First-principles data

PBEsol gives the (11-20) facet of HgZrS₃ (R-3c) (9.9 Å thick film) an ionisation energy of 6.16 eV.

Experimentally, TiO2 (anatase, I41/amd) has an ionisation energy of 7.3 eV (valence band maximum relative to vacuum). PBEsol predicts that the (110) facet of anatase TiO₂ (12.0 Å thick film) has an ionisation energy of 6.80 eV.

PBEsol+D3(BJ) gives a 2D sheet of In₆TeSSe₄ (Cm) (2-layer) (remark: doubtful) an ionisation energy of 5.20 eV.

PBEsol predicts that the (11-20) facet of Zn₅SSe₂Te₂ (R3m) (4.1 Å thick film) has an ionisation energy of 5.64 eV.

PBEsol gives the (100) facet of monoclinic Y₂O₃ (18.2 Å thick film) an ionisation energy of 5.23 eV.

PBE0@PBE predicts that the (11-20) surface of LiAgCl2 (R-3m) (3.7 Å film) has an ionisation energy of 8.60 eV.

optB88-vdW predicts that a neutral S monovacancy (next to 2 Bi and 4 Sb) in a sheet of BiSbSTe₂ (20 atoms/cell) has an ionisation energy of 4.50 eV.

When ZnS (phase not stated) is measured, the ionisation energy is 7.5 eV (photothreshold). PBEsol+D3(BJ) gives the (11-20) facet of ZnS (R3m) (3.8 Å thick film) an ionisation energy of 6.15 eV.

LDA predicts that a 2D sheet of ZrSSe (P3m1) (4-layer) (remark: doubtful) has an ionisation energy of 5.81 eV.

When AlN (P63mc) is measured, the ionisation energy is 9.5 eV (air-exposed epitaxial film, unchanged after sputter and anneal, synchrotron ARUPS). rVV10 predicts that the (001) facet of rock-salt AlN (8.1 Å thick film) has an ionisation energy of 4.95 eV.

HSE06@PBE gives the (11-20) facet of Na₃LiS₄ (P-6m2) (8.6 Å thick film) an ionisation energy of 4.80 eV.

rSCAN predicts that the (11-20) surface of PbSiC2 (P3m1) (6.8 Å film) has an ionisation energy of 4.92 eV.

PBE0@PBE gives the (110) facet of zinc-blende SiGe (3.9 Å thick hydrogen-passivated film) an ionisation energy of 5.73 eV.

HSE06@PBE predicts that the (001) facet of GeSi₃ (P2/m) (13.5 Å thick hydrogen-passivated film) has an ionisation energy of 4.78 eV.

r2SCAN predicts that the (100) facet of AlB₂N₂P (Imm2) (6.7 Å thick film) has an ionisation energy of 4.13 eV.

HSE06@PBE gives the (001) facet of alpha-LiFeO2-type LiInO₂ (7.1 Å thick film) an ionisation energy of 6.56 eV.

r2SCAN+rVV10 gives a 2D sheet of GeSb₂Te₄ (R3m) (number of layers: 1) (remark: doubtful) an ionisation energy of 5.24 eV.

PBE predicts that the (010) surface of VGeO4 (Cmmm) (6.4 Å film) has an ionisation energy of 5.35 eV.

r2SCAN predicts that the (11-20) surface of YLuO3 (P3m1) (7.3 Å film) has an ionisation energy of 4.56 eV.

PBE predicts that the (11-20) facet of Al₂CO (P-6m2) (3.4 Å thick film) has an ionisation energy of 5.47 eV.

r2SCAN gives a 2D sheet of HfSn₂S₆ (C2/m) (number of layers: 1) an ionisation energy of 6.93 eV.

HSE06@PBE predicts that the (11-20) facet of ilmenite-type LiNbO₃ (R-3) (7.8 Å thick film) has an ionisation energy of 8.18 eV.

BLYP+D3(BJ) predicts that a (110) slab of AlAs (thickness ~10 Å, P replacing the outermost As atoms) has an ionisation energy of 5.04 eV.

PBE predicts that a 2D sheet of Pt₂PBr (R3m) (2-layer) (remark: doubtful) has an ionisation energy of 5.32 eV.